First-principles data

Calculations on Ga₂ZnSeTe₃ [No. 5] with r²SCAN yield an energy relative to the P1 ordering with 50% unlike pairs of -0.748 meV per atom. Calculations on Ni₂BrCl₃ [No. 1] (P1 configuration, 36% heteroatomic pairs) with r²SCAN (remark: doubtful: it includes the strain energy of another functional's geometry) yield an energy relative to the P1 ordering with 50% unlike pairs of -0.429 meV per atom. With HSE, we obtain for Ga₂MgSe₃Te [No. 1] (P1 configuration, 42% heteroatomic pairs) an energy relative to the P1 ordering with 50% unlike pairs of 3.866 meV per atom. Calculations on Al₃AgCu₃ [No. 1] (P1 configuration, 42% heteroatomic pairs) with PET-OMAD-S (machine-learned potential) yield an energy relative to the P1 ordering with 50% unlike pairs of 2.574 meV per atom. Calculations on Fe4As3PSe4 [P1] (P1 order with 40% unlike pairs) with SCAN+rVV10 (remark: doubtful: it includes the strain energy of another functional's geometry) yield an energy relative to the P1 ordering with 50% unlike pairs of -1.006 meV per atom. Calculations on Al₂Ga₃InAs₂Sb₄ [No. 1] (P1 configuration, 36% heteroatomic pairs) with HSE yield an energy relative to the P1 ordering with 50% unlike pairs of 6.688 meV per atom.